First-principles data

With r2SCAN+rVV10, we obtain for a wurtzite Al0.75Y0.25N(0001) capacitor with short-circuited W(110) electrodes (8 cation planes thick, ordered alloy with zigzag chains of the rarer cation, bcc W strained to fit the film, single domain, planes counted from the interface that the polarization points away from) (remark: not checked against measurements; the electrode is strained by up to 5.4%; an interface reacted) a plane-resolved DOS at E = E_F in cation plane no. 7 of 0.033 per eV per cation and a plane-resolved DOS at E = E_F in cation plane no. 8 of 0.099 per eV per cation.

Calculations on a shorted capacitor of wurtzite AlN (0001) between Pt(111) electrodes (8 cation planes thick, fcc Pt strained to fit the film, abrupt single-domain model, with 1/3 N added for each outermost cation at its top interface, polarized toward the top interface, planes counted from the interface that the polarization points away from) with r2SCAN+rVV10 (remark: not checked against measurements; an electrode reconstructed) yield a plane-resolved DOS at E = E_F in cation plane no. 7 of 0.0017 per eV per cation and a plane-resolved DOS at E = E_F in cation plane no. 8 of 0.0082 per eV per cation.

With r2SCAN+rVV10, we obtain for a shorted capacitor of polar (Pca21) HfO2 (001) between W(110) electrodes (8 cation planes thick, bcc W strained to fit the film, abrupt single-domain model, polarization counted from cubic fluorite, with 1/2 O removed for each outermost cation at its top interface, polarized toward the top interface, planes counted from the interface that the polarization points away from) (remark: not checked against measurements) a plane-resolved DOS at E = E_F in cation plane no. 7 of 0.027 per eV per cation and a plane-resolved DOS at E = E_F in cation plane no. 8 of 0.31 per eV per cation.

Calculations on the TiN/Al0.67Sc0.33N/TiN stack in short circuit ((0001)-oriented wurtzite film, Ti-terminated (111) electrodes) (8 cation planes thick, ordered alloy with zigzag chains of the rarer cation, rock-salt TiN strained to fit the film, abrupt single-domain model, with 1/3 H added for each outermost cation at its top interface, polarized away from the top interface, planes counted from the interface that the polarization points away from) with r2SCAN+rVV10 (remark: not checked against measurements; the electrode is strained by up to 5.6%) yield a plane-resolved DOS at E = E_F in cation plane no. 7 of 0.0064 per eV per cation and a plane-resolved DOS at E = E_F in cation plane no. 8 of 0.020 per eV per cation.

Calculations on a shorted capacitor of polar (Pca21) Hf0.5Zr0.5O2 (001) between Ti-ended TiN(111) electrodes (8 cation planes thick, ordered alloy, rock-salt TiN strained to fit the film, abrupt single-domain model, polarization counted from cubic fluorite, with 1/2 O added and 1/2 H added for each outermost cation at its top interface, polarized toward the top interface, planes counted from the interface that the polarization points away from) with r2SCAN+rVV10 (remark: not checked against measurements) yield a plane-resolved DOS at E = E_F in cation plane no. 7 of 0.029 per eV per cation and a plane-resolved DOS at E = E_F in cation plane no. 8 of 0.17 per eV per cation.

With r2SCAN+rVV10, we obtain for a wurtzite Al0.67Sc0.33N(0001) capacitor with short-circuited Mo(110) electrodes (8 cation planes thick, ordered alloy with zigzag chains of the rarer cation, bcc Mo strained to fit the film, abrupt single-domain model, with Nb in place of the metal of the electrode's first plane at its top interface, polarized toward the top interface, planes counted from the interface that the polarization points away from) (remark: not checked against measurements) a plane-resolved DOS at E = E_F in cation plane no. 7 of 0.0085 per eV per cation and a plane-resolved DOS at E = E_F in cation plane no. 8 of 0.059 per eV per cation.

Calculations on polar o-phase (Pca21) Hf0.5Zr0.5O2(001) with RuAl(110) top and bottom contacts shorted together (8 cation planes thick, ordered alloy, CsCl-type RuAl strained to fit the film, abrupt single-domain model, polarization counted from cubic fluorite, with 1/2 H added for each outermost cation at its top interface, polarized away from the top interface, planes counted from the interface that the polarization points away from) with r2SCAN+rVV10 (remark: not checked against measurements) yield a plane-resolved DOS at E = E_F in cation plane no. 7 of 0.0056 per eV per cation and a plane-resolved DOS at E = E_F in cation plane no. 8 of 0.099 per eV per cation.

Calculations on a short-circuited MoSi2(110)/wurtzite Al0.86B0.14N(0001)/MoSi2(110) capacitor (8 cation planes thick, ordered alloy with zigzag chains of the rarer cation, tetragonal MoSi2 strained to fit the film, abrupt single-domain model, planes counted from the interface that the polarization points away from) with r2SCAN+rVV10 (remark: not checked against measurements; an electrode reconstructed) yield a plane-resolved DOS at E = E_F in cation plane no. 7 of 0.0030 per eV per cation and a plane-resolved DOS at E = E_F in cation plane no. 8 of 0.017 per eV per cation.